With LDA, we obtain for La2VAlO6 in P4/mmm a D(E) averaged from about 0.2 eV below to about 0.2 eV above EF of 0.202 states/eV per atom, a degree of spin polarisation around EF of 98.69 % and a largest single-site spin moment (m_max) of 1.878 Bohr magnetons.